Calculated properties

tetragonal Cu$_2$CdGeSe$_4$
functional: DFT (r2SCAN)
energy of formation: -0.42 eV per atom

BaLaOF$_3$ [P4/nmm]
functional: DFT (r2SCAN)
computed band gap: 4.93 eV

AlVO$_4$ [C2/m]
functional: DFT (r2SCAN)
shear modulus: 87 GPa
Young's modulus: 225 GPa

CuCdPtTiO$_6$ [P222$_1$], temperature: 300
functional: Boltzmann equation in r2SCAN+rVV10
mean width of the phonons, as a share of their frequency, in r2SCAN with dispersion forces at 300 K: 3.3 %
share of the lattice thermal conductivity that is tunnelling between modes at 300 K by the Boltzmann equation in r2SCAN: 11.31 %

GaSiCN (01$\bar{1}$8) [R3m]
functional: DFT (r2SCAN)
surface energy: 2.68 J/m²

LiMnCuAl [F$\bar{4}$3m]
functional: DFT (r2SCAN)
shear modulus: 64 GPa
Young's modulus: 157 GPa

PbTa$_2$O$_6$ [P4/mmm]
functional: DFT (r2SCAN)
net moment: 0.00 μB per atom

Ti$_4$NbN$_5$ (310) [I4/m]
functional: DFT (r2SCAN)
surface energy: 1.46 J/m²